{"compound": "Y4CoCu3(102) surface", "space_group": "Pm", "method": "r2SCAN", "surface energy [J m⁻²]": 1.19}
{"compound": "Mg2Ni3P", "space_group": "R-3m", "method": "r2SCAN", "ΔE_f [eV atom⁻¹]": -0.48}
{"compound": "Mg6FeO8", "space_group": "Fm-3m", "method": "r2SCAN+U", "net spin moment [μB per atom]": 0.00}
{"compound": "KZnSb", "space_group": "P-6m2", "method": "HSE06", "N_v*K* (electrons, HSE06)": 1.5, "m_e* (HSE06, lightest direction) [m_e]": 0.23, "m_e* (HSE06, heaviest direction) [m_e]": 0.49, "smallest HSE06-calculated vertical energy difference between the electron band and the next band near the CB edge [eV]": 1.04, "assured N_v*K* for electrons (HSE06)": 1.27, "assured m*_DOS,e (HSE06) [m_e]": 0.13}